Simulation summary

r2SCAN+rVV10 run on GaN constrained to the flat-layered hexagonal structure and containing 18.8% Ca on a cation basis plus compensating V_N on 6.25% of the N sublattice, σ = 0, single SQS configuration, Ga39Ca9N45 finished: mean net Bader charge of Ga = 1.63 e, mean net Bader charge of Ca = 1.42 e, mean net Bader charge of N = -1.70 e
r2SCAN+rVV10 run on sphalerite-structure GaN:(Li,P) with 4.17 at.% Li and 4.17 at.% P relative to all cations, σ = 0, single SQS configuration, Ga44Li2P2N48 finished: mean net Bader charge of Ga = 1.65 e, mean net Bader charge of P = 3.46 e, mean net Bader charge of Li = 0.87 e, mean net Bader charge of N = -1.70 e